DFT results

- InP in F-43m, Si on P's site at the In core of the 30° Shockley partial, Burgers vector 1/6⟨112⟩, line along ⟨110⟩, glide plane (111), core structure: glide set, with its core atoms paired along the line, one defect per 16.7 Å of line: dielectric-dependent r2SCAN hybrid on r2SCAN geometries (remark: the same calculation in r2SCAN missed its lab check in Si; includes the potential of a charged line, which depends on the cell) defect–dislocation binding energy (>0 attractive), Fermi level 65% up the band gap, core charge +1, bulk charge -1 0.36 eV
- SiC in F-43m, O on C's site at the C core of the 90° Shockley partial, Burgers vector 1/6⟨112⟩, line along ⟨110⟩, glide plane (111), core structure: glide set, with the double-period reconstruction, one defect per 12.3 Å of line: r2SCAN (remark: this method missed its lab check in Si) binding energy to the dislocation (positive = attractive) for a mid-gap Fermi level, charge state 0 at the core and +2 in the bulk 2.19 eV, dislocation binding energy of the defect with charge +2, positive if attractive 0.46 eV, dislocation binding energy of the defect with charge 0, positive if attractive 3.59 eV
- Si in Fd-3m, Be on Si's site at the 30° Shockley partial, Burgers vector 1/6⟨112⟩, line along ⟨110⟩, glide plane (111), core structure: glide set, with its core atoms paired along the line, one defect per 15.4 Å of line: dielectric-dependent r2SCAN hybrid on r2SCAN geometries (remark: the same calculation in r2SCAN missed its lab check) binding energy to the dislocation (positive = attractive) for a mid-gap Fermi level, charge state -1 at the core and -2 in the bulk 0.45 eV